bare α-Al2O3(0001), surface Al atom (bonded to 5 O; 1.5 Å below the adsorbate-free surface's top heavy atom; one of 2 alike) beside reacted WCl6 (split into Cl5OW (with O from the slab, on Al) and Cl (on Al)), coverage 0.73 per nm²
functional: r²SCAN+rVV10
remark: other products may be lower
shortest bond length Al-O: 1.78 Å
longest bond length Al-O: 1.89 Å